Calculated properties

We ran LAK with a full core hole on r2SCAN geometries on an O atom (of a hydroxyl; neighbours Ga at 1.91 Å (which has 4 O), In at 2.25 Å (5 O), Zn at 2.45 Å (5 O); H at 0.982 Å; 0.98 Å from the defect) at interstitial H (charge +1; as a hydroxyl; nearest metals Ga at 2.5 Å, In at 2.7 Å, In at 2.9 Å, Zn at 3.1 Å and Ga at 3.1 Å) in amorphous In-Ga-Zn oxide (In:Ga:Zn = 2:3:1) (remark: such values missed their lab check; a learned potential made the glass) and found that its shift of the onset of the O K-edge absorption (relative to the same atom without the defect) is 2.11 eV and its shift of the centroid of the O K-edge absorption (relative to the same atom without the defect) is 0.99 eV. We ran r2SCAN with a full core hole on an O atom (of a hydroxyl; neighbours In at 2.15 Å (which has 6 O), In at 2.17 Å (5 O), In at 2.40 Å (6 O); H at 0.994 Å; 0.99 Å from the defect) at interstitial H (charge +1; as a hydroxyl; nearest metals In at 2.6 Å, Ga at 2.6 Å, In at 2.7 Å, In at 3.1 Å and In at 3.2 Å) in a-InGaZnO (In:Ga:Zn = 2:1:3) (remark: such values missed their lab check; a learned potential made the glass; includes a lasting rearrangement of the glass) and found that its shift of the onset of the O K-edge absorption (relative to the same atom without the defect) is 1.93 eV and its shift of the centroid of the O K-edge absorption (relative to the same atom without the defect) is 1.17 eV. We ran r2SCAN with half a core hole on an O atom (of a hydroxyl; neighbours In at 2.16 Å (which has 6 O), In at 2.25 Å (5 O); H at 0.981 Å; 0.98 Å from the defect) at interstitial H (charge +1; as a hydroxyl; nearest metals In at 2.6 Å, In at 2.6 Å, In at 2.6 Å, In at 2.8 Å and In at 3.4 Å) in amorphous In-Zn oxide (In:Zn = 5:1) (remark: such values missed their lab check; a learned potential made the glass) and found that its shift of the onset of the O K-edge absorption (relative to the same atom without the defect) is 2.31 eV and its shift of the centroid of the O K-edge absorption (relative to the same atom without the defect) is 1.94 eV. When an O atom (of a hydroxyl; neighbours Zn at 1.89 Å (which has 4 O), Zn at 1.94 Å (4 O), Zn at 2.05 Å (4 O); H at 1.060 Å; 1.06 Å from the defect) at interstitial H (charge +1; as a hydroxyl; nearest metals Zn at 2.4 Å, Zn at 2.4 Å, Zn at 2.5 Å, Zn at 2.6 Å and In at 2.6 Å) in amorphous In-Zn mixed oxide with a molar In-to-Zn ratio of 1:2 is calculated with r2SCAN with a full core hole (remark: such values missed their lab check; a learned potential made the glass), the shift of the onset of the O K-edge absorption (relative to the same atom without the defect) is 1.30 eV and the shift of the centroid of the O K-edge absorption (relative to the same atom without the defect) is 1.12 eV. When an O atom (neighbours Ga at 1.88 Å (which has 4 O), Ga at 1.93 Å (4 O), In at 2.12 Å (6 O); 2.1 Å from the defect) at an O vacancy (charge +2; the missing O was bonded to 3 In and 1 Ga; nearest metals Ga at 2.3 Å, In at 2.3 Å, In at 2.4 Å, In at 2.7 Å and Ga at 2.9 Å) in amorphous In-Ga mixed oxide with a molar In-to-Ga ratio of 1:2 is calculated with r2SCAN with half a core hole (remark: such values missed their lab check; a learned potential made the glass), the shift of the onset of the O K-edge absorption (relative to the same atom without the defect) is -0.40 eV and the shift of the centroid of the O K-edge absorption (relative to the same atom without the defect) is -0.43 eV. When an O atom (neighbours In at 2.09 Å (which has 5 O), In at 2.15 Å (6 O), In at 2.18 Å (5 O), In at 2.31 Å (6 O); 2.48 Å from the defect) at an O vacancy (charge +2; the missing O was bonded to 4 In; nearest metals In at 2.1 Å, In at 2.3 Å, In at 2.5 Å, In at 2.6 Å and In at 3.3 Å) in amorphous In-Zn mixed oxide with a molar In-to-Zn ratio of 2:1 is calculated with LAK with a full core hole on r2SCAN geometries (remark: such values missed their lab check; a learned potential made the glass), the shift of the onset of the O K-edge absorption (relative to the same atom without the defect) is -0.42 eV and the shift of the centroid of the O K-edge absorption (relative to the same atom without the defect) is -0.14 eV. We ran r2SCAN with half a core hole on an O atom (neighbours Zn at 1.92 Å (which has 4 O), Zn at 1.95 Å (3 O), Zn at 2.04 Å (4 O), Zn at 2.08 Å (4 O); 3.32 Å from the defect) at an O vacancy (charge 0; the missing O was bonded to 1 In and 3 Zn; nearest metals Zn at 1.7 Å, In at 1.8 Å, Zn at 2.1 Å, Zn at 2.2 Å and Zn at 3.2 Å) in amorphous In-Zn mixed oxide with a molar In-to-Zn ratio of 1:5 (remark: such values missed their lab check; a learned potential made the glass; includes a lasting rearrangement of the glass) and found that its shift of the onset of the O K-edge absorption (relative to the same atom without the defect) is -0.55 eV and its shift of the centroid of the O K-edge absorption (relative to the same atom without the defect) is 0.11 eV. We ran r2SCAN with half a core hole on an O atom (neighbours Zn at 2.06 Å (which has 4 O), In at 2.14 Å (6 O), In at 2.20 Å (5 O), In at 2.22 Å (5 O); 2.68 Å from the defect) at an O vacancy (charge +2; the missing O was bonded to 2 In and 2 Zn; nearest metals Zn at 2.2 Å, In at 2.5 Å, Zn at 2.6 Å, In at 2.7 Å and Zn at 3.6 Å) in a-InGaZnO (In:Ga:Zn = 3:1:1) (remark: such values missed their lab check; a learned potential made the glass) and found that its shift of the onset of the O K-edge absorption (relative to the same atom without the defect) is -0.36 eV and its shift of the centroid of the O K-edge absorption (relative to the same atom without the defect) is -0.24 eV. We ran LAK with a full core hole on r2SCAN geometries on an O atom (of a hydroxyl; neighbours Ga at 1.93 Å (which has 5 O), In at 2.30 Å (6 O); H at 0.967 Å; 0.97 Å from the defect) at interstitial H (charge +1; as a hydroxyl; nearest metals Ga at 2.4 Å, In at 2.8 Å, Ga at 2.8 Å, Ga at 3.0 Å and In at 3.1 Å) in a-InGaZnO (In:Ga:Zn = 1:4:1) (remark: such values missed their lab check; a learned potential made the glass) and found that its shift of the onset of the O K-edge absorption (relative to the same atom without the defect) is 1.77 eV and its shift of the centroid of the O K-edge absorption (relative to the same atom without the defect) is 1.07 eV. We ran LAK with a full core hole on r2SCAN geometries on an O atom (neighbours Ga at 1.85 Å (which has 4 O), Ga at 1.91 Å (3 O), Zn at 1.94 Å (4 O); 3.21 Å from the defect) at an O vacancy (charge 0; the missing O was bonded to 3 Ga; nearest metals Ga at 1.4 Å, Ga at 1.7 Å, Ga at 2.4 Å, Zn at 3.4 Å and Zn at 3.7 Å) in amorphous Ga-Zn oxide (Ga:Zn = 1:2) (remark: such values missed their lab check; a learned potential made the glass; includes a lasting rearrangement of the glass) and found that its shift of the onset of the O K-edge absorption (relative to the same atom without the defect) is -0.20 eV and its shift of the centroid of the O K-edge absorption (relative to the same atom without the defect) is 0.08 eV. We ran r2SCAN with half a core hole on an O atom (neighbours Ga at 1.98 Å (which has 5 O), In at 2.07 Å (4 O), In at 2.08 Å (5 O); 3.18 Å from the defect) at an O vacancy (charge +2; the missing O was bonded to 2 In, 1 Ga and 1 Zn; nearest metals In at 2.3 Å, Zn at 2.5 Å, In at 3.0 Å, Ga at 3.3 Å and Ga at 3.4 Å) in amorphous InGaZnO4 (cooled at 270 K/ps) (remark: such values missed their lab check; a learned potential made the glass; includes a lasting rearrangement of the glass) and found that its shift of the onset of the O K-edge absorption (relative to the same atom without the defect) is -0.51 eV and its shift of the centroid of the O K-edge absorption (relative to the same atom without the defect) is 0.02 eV. When an O atom (neighbours Ga at 1.79 Å (which has 4 O), In at 2.00 Å (4 O); 2.5 Å from the defect) at an O vacancy (charge +2; the missing O was bonded to 4 Ga; nearest metals Ga at 2.2 Å, Ga at 2.3 Å, Ga at 3.1 Å, Ga at 3.1 Å and Ga at 3.1 Å) in amorphous In-Ga mixed oxide with a molar In-to-Ga ratio of 1:5 is calculated with LAK with a full core hole on r2SCAN geometries (remark: such values missed their lab check; a learned potential made the glass; includes a lasting rearrangement of the glass), the shift of the onset of the O K-edge absorption (relative to the same atom without the defect) is -2.09 eV and the shift of the centroid of the O K-edge absorption (relative to the same atom without the defect) is -0.37 eV.